According to DFT-r2SCAN, Ag2InGaO4 (P2/m) has a total magnetic moment per atom of 0.00 μB per atom.

At the r2SCAN, for one domain at 0 K level, Li2FeSiO4 (Pmn21) shows an unsigned longitudinal piezoelectric modulus d in the c direction of 12.1 pC/N.

At the r2SCAN+rVV10 level, Na2MgSnTe4 (I-42m) shows a calculated bandgap energy of 0.90 eV.

At the r2SCAN, for the best-conducting or the mean polarisation level, CuRuO4 (Cmmm) (remark: above a zero of ε1 at 1.71 eV that is too damped to count) shows a lowest plasmon energy for the electric field along the most conductive direction or averaged over directions of 4.47 eV.